Calculated properties

monoclinic Ti2V2N3 (C2/m, monoclinic) by HISS => calculated energy gap 0.00 eV
cubic Nb6PtGa (Pm-3, cubic) by hybrid DFT (HSE06) => calculated energy gap 0.00 eV
Ra2Mg4Se3S3 (C2) by hybrid DFT (HSE06) => calculated energy gap 2.83 eV
tetragonal CsLi2TeBr (I4mm, tetragonal) by DFT (r2SCAN) => calculated energy gap 3.11 eV
tetragonal Tl2PtBr5Cl (I4mm, tetragonal) by hybrid DFT (HSE06) => calculated energy gap 2.10 eV
trigonal MgZn2S3 (P3m1, trigonal), +1% biaxial strain in the (0001) plane by LDA (VWN) => calculated energy gap 2.04 eV
rhombohedral Ca3Sc4O9 (R3, rhombohedral), on the lattice of Sr3Sc4O9 by RS-DDH => calculated energy gap 6.27 eV
tetragonal Cs2CdCl3I (I4mm, tetragonal) by DFT (LDA) => calculated energy gap 2.52 eV